Computed values

Within HSE06-D3(BJ)//r²SCAN+rVV10, the reaction O-H* + Hf(NMe2)4 → O-Hf(NMe2)3* + HNMe2 (Hf(NMe2)4 = tetrakis(dimethylamido)hafnium) at a full inhibitor layer of (dimethylamino)trimethylsilane (bound by SiMe3(NMe2) + H* → SiC3H9* + C2H7N; 3.9 per nm²), less one molecule per cell, on amorphous Ta2O5 with 4.7 OH per 100 Å² of surface (1.27 nm² cell) (remark: not checked against measurements; an unconfirmed saddle; one patch of a glass that a learned potential made; the slab has a lower form) is found to have a transition-state energy relative to the separated reactants of -0.36 eV and a ΔE‡ (from the adsorbed state) of 0.34 eV.
Within HSE06+rVV10 on r²SCAN+rVV10 geometries, one Fe atom on free-standing monolayer 1H-WSe2 with a vacancy of one W and three of its Se neighbours (cut from the upper face) (where it lands from above, in a periodic sheet of 77 atoms) is found to have a HOMO energy relative to the vacuum level on the atom's side of -5.30 eV and an E_LUMO − E_vac (atom side) of -4.38 eV.
AlCl3 adsorbed on Co(0001) precovered with 1 ML H in fcc hollows (coverage 1.19 per nm², intact) was studied in vdW-DF2 (remark: not checked against measurements; counts from the monomer, though the vapour can be largely dimers), where its E_ad (negative values indicate attraction to the surface) equals -0.43 eV.
Within transition-state theory on optB88-vdW//r²SCAN+rVV10, the reaction Mo(CO)6 → Mo(CO)5* + CO at a full inhibitor layer of butylphosphonic acid (bound by BuPO3H2 + OH* → PC4H10O3* + H2O; 5.4 per nm²), less one molecule per cell, on amorphous Al2O3 with 7.2 OH per 100 Å² of surface (1.11 nm² cell, gas at 10 Pa) (remark: not checked against measurements; from a constrained structure, not a true saddle; one patch of a glass that a learned potential made; the reference layer relaxed to a lower form; the slab has a lower form; with estimated vibrations) is found to have a log10[k(250 °C)/s⁻¹] for the adsorbed precursor state reacting of -37.7.
amorphous HfO2 with 6.7 OH per nm², after replacing 1.7 OH per nm² by Cl (1.20 nm² cell) was studied in r²SCAN+rVV10 (remark: a rebuilt layer, which a real surface needn't reach; from a provisional projection; one patch of a glass that a learned potential made), where its mean ICOHP in the starting surface of the hafnium–oxygen back bonds that remain intact, surface Hf subsequently bonded to 1 added Cl equals -4.76 eV and its back-bond strength as mean ICOHP after modification, intact Hf–O bonds of surface Hf bonded to 1 added Cl equals -4.54 eV.
The initial uptake of dicarbonyl(cyclopentadienyl)(ethyl)ruthenium with no inhibitor on dimerized Si(100) (2×1) with one Si-H bond on every dimer atom vs. a-SiO2 with [OH] = 4.1 nm⁻² (precursor at 10 Pa) was studied in transition-state theory on rev-vdW-DF2//r²SCAN+rVV10 (no better than guessing on published processes) (remark: this method missed its lab check on sticking probabilities; first steps on ideal surfaces, not a film's selectivity; one patch of a glass that a learned potential made; the slab has a lower form; this approach missed its lab check on selectivity; uptake on SiO2 is rough), where its log₁₀[r_uptake(H-terminated Si)/r_uptake(SiO2)] at 150 °C equals -13.3, its log₁₀[r_uptake(H-terminated Si)/r_uptake(SiO2)] at 250 °C equals -10.6 and its log₁₀[r_uptake(H-terminated Si)/r_uptake(SiO2)] at 350 °C equals -8.8.
A C atom (in C7H10Ru; bonded to 2 H and 2 C) of the adsorbed product of the step Si-H* + Ru(EtCp)(dmpd) → Si-Ru(EtCp)* + Hdmpd (dmpd = 2,4-dimethylpentadienyl) on Si(100)-(2×1), with one H on each dimer atom (coverage 0.85 per nm²) was studied in r²SCAN+rVV10 (remark: the product may have lower forms), where its C–H bond length equals 1.10 angstrom, its minimum bond distance r_min(C–C) equals 1.49 angstrom, its upper end of the C–C bond-length range equals 1.52 angstrom and its height above the topmost non-hydrogen atom of the adsorbate-free surface equals 3.9 angstrom.
Within r²SCAN+rVV10, zinc substituting for tin in a free-standing black-phosphorus-like puckered SnS monolayer (remark: an unsure charge correction; such values missed their lab check) is found to have a (0/+2) level relative to the valence band maximum of -0.20 eV, a (0/+2) level's depth below the conduction band minimum of 2.07 eV and an ε(+2/0) − E_vac of -5.15 eV.
Within r²SCAN+rVV10//rev-vdW-DF2, the reaction Al(acac)(CH3)2* → Al(CH3)2* + acac* on Al/Co-terminated CoAl(110) (acac: acetylacetonate) (remark: this method puts whole depositions too far uphill; the slab's lower magnetic state isn't used) is found to have a reaction energy at infinite separation of the adsorbed species of 0.85 eV.
Within B2GP-PLYP-D3(BJ)//ωB97X-D3(BJ), gaseous OsH (name: osmium monohydride) (remark: not checked against measurements; a ground state's spin is unsure; spin-contaminated) is found to have an adiabatic electron affinity EA_ad of 0.76 eV and a VDE (anion) of 0.75 eV.
a two-atom system of uncharged Mg and In in free space (lowest electronic state found, relative to the separate atoms) was studied in scalar-relativistic PBE0 (remark: not checked against measurements), where its energy relative to the separated atoms at R = 0.2 Å equals 10550.8 eV, its energy relative to the separated atoms at R = 0.25 Å equals 6487.0 eV, its energy relative to the separated atoms at R = 0.3 Å equals 4288.1 eV, its energy relative to the separated atoms at R = 0.35 Å equals 2992.4 eV, its energy relative to the separated atoms at R = 0.4 Å equals 2132.3 eV and its energy relative to the separated atoms at R = 0.45 Å equals 1534.1 eV.
Within PBE0-D3(BJ), gaseous Ga(CH2Ph)Cl2 is found to have a Ga-L bond length (L bound through C) of 1.951 angstrom, a Ga-L bond length (L bound through Cl) of 2.131 angstrom, an IAO partial charge of the central Ga atom of 0.85 e and an atoms-in-molecules (AIM) charge of the central Ga atom of 1.48 e.
Within PBE0-D3(BJ)//ωB97X-D3(BJ), ion-pair production in the gas phase (e + PtCl2(CO)2 → PtCl(CO)2⁺ + Cl⁻ + e) (remark: not checked against measurements) is found to have a thermochemical threshold at 0 K of 8.26 eV.
MgCo6Ge6 (P6/mmm) (r2SCAN structure) was studied in r²SCAN + Boltzmann transport with a constant mean free path (remark: this method missed its lab check; the bands' parts of the mean Hall coefficient nearly cancel, so unequal scattering could change even its sign; so anisotropic that a polycrystal's value can lie far from the mean), where its ordinary Hall coefficient R_0 at 295 K in a weak field parallel to a (negative for electron-like carriers) equals 3.17 ×10⁻¹⁰ m³/C, its ordinary Hall resistivity per unit field ρ_H/B at 295 K for weak B along c (negative for electron-like conduction) equals -8.03 ×10⁻¹⁰ m³/C and its ordinary ⟨R_H⟩ (295 K, B → 0, orientation average) equals -0.563 ×10⁻¹⁰ m³/C.
Within r²SCAN+rVV10, the reaction 1/2 H2(g) → H(surface) on initially bare Mo(110), after adsorbing 7.2 H per nm² (0.84 nm² cell) (remark: this method missed its lab check) is found to have a mean reaction energy between zero coverage and this coverage of -0.84 eV and an incremental reaction energy, averaged from 4.8 per nm² up to this coverage of -0.86 eV.
a 5-layer stack of WSe2 in AbA CaC BcB AbA BaB stacking (sites lettered from the bottom, anions in capitals) was studied in r²SCAN+rVV10 (remark: not checked against measurements), where its interlayer binding energy per interface equals 22.05 meV/Å², its change in electrostatic potential from the bottom vacuum to the top vacuum equals 145.3 mV and its 2D electric polarization along the upward surface normal equals 1.287 pC/m.
A Zr atom (in C8H25N4Zr; bonded to 4 N, and to O of the surface) of reacted Zr(NMe2)4 (turned into C8H25N4Zr (with H from the slab, on O)) on α-quartz SiO2(0001) with a geminal silanol density of 9.7 nm⁻² (coverage 0.70 per nm²) was studied in r²SCAN+rVV10 (remark: other products may be lower), where its shortest Zr–N bond length equals 2.02 angstrom, its longest Zr–N bond equals 2.41 angstrom, its length of the Zr-O bond to the substrate equals 2.18 angstrom and its height above the topmost non-hydrogen atom of the adsorbate-free surface equals 2.5 angstrom.
Within scalar-relativistic CCSD(T), a two-atom system of uncharged He and Tc in free space (lowest electronic state found, relative to the separate atoms) (remark: not checked against measurements) is found to have an energy relative to the separated atoms at R = 2.2 Å of 0.564 eV, an energy relative to the separated atoms at R = 2.4 Å of 0.382 eV and an energy relative to the separated atoms at R = 2.6 Å of 0.252 eV.
The reaction HfCl4 → HfCl3* + Cl* at a full inhibitor layer of aniline (bound by aniline → aniline*; 1.8 per nm²) on Pt (111), bare (1.67 nm² cell) was studied in r²SCAN+rVV10, where its reacting Hf-Cl distance at the transition state equals 3.14 angstrom, its reacting Hf-Pt distance at the transition state equals 2.77 angstrom and its reacting Cl-Pt distance at the transition state equals 3.68 angstrom.
gaseous CoF(NH2) (name: amidofluorocobalt) was studied in ωB97M-V//ωB97X-D3(BJ), where its Co 3d character of the added electron's orbital in the geometry-optimised anion equals 52 %, its Co 4s character of the added electron's orbital in the geometry-optimised anion equals 43 % and its RMS radius of the excess-electron orbital in the relaxed anion equals 1.5 angstrom.
Within r²SCAN, HfO2 (polar orthorhombic Pca2₁) doped with Mg on 3.12% of the cation sublattice and charge-balanced by vacancies on 1.56% of O sites ((111) film at -2% biaxial strain, one quasi-random Hf31MgO63 cell) (remark: not checked against measurements) is found to have a ⟨ε^S⟩, static relative permittivity of 20.4, a film k value (static, out-of-plane, fixed strain) of 22.1, a ⟨ε_∞⟩ of 4.65, a static dielectric constant along the long a axis at fixed strain of 18.1, an ε_22^S (static) of 21.5 and an ε_cc(0) at fixed strain, c being the polar axis of 21.6.
Within B2GP-PLYP-D3(BJ)//ωB97X-D3(BJ), gaseous CrOBr3 (name: tribromooxochromium) (remark: not checked against measurements; the double hybrid and the other functionals disagree; spin-contaminated; a ground state's spin is unsure) is found to have an adiabatic ionization energy of 6.80 eV.
Within r²SCAN, cleavage through a sheet of Co on Al sites in the (111) plane of aluminium (Al) (Fm-3m) (3.63 Co per nm² or 1 per 4 primitive cells of the plane, neutral cell, cut between atomic planes 2.30 Å apart) (remark: this method missed its lab check) is found to have a segregation energy per Co atom from the bulk to the relaxed fracture surface (negative for an embrittler) of 0.26 eV and a relative change in relaxed cleavage energy compared with the pristine crystal of 7.9 %.
Within PBE0-D3(BJ), the gas-phase reaction Ta(OMe)5 + NH3 → Ta(NH2)(OMe)4 + MeOH (remark: not checked against measurements) is found to have a reaction enthalpy at 298 K of 43.1 kJ/mol and a reaction entropy change at 298 K, 1 bar of 15 J/(mol K).